First-principles data

Q: What does HSE give for orthorhombic NiPtSr [Imma, No. 74]?
A: The theoretical band-gap energy is 0.00 eV.

Q: What does DFT-LDA give for Mg2ScSn [P4/mmm] (at 4 GPa) (remark: without LO-TO splitting)?
A: The highest optical phonon frequency at Γ is 303 1/cm.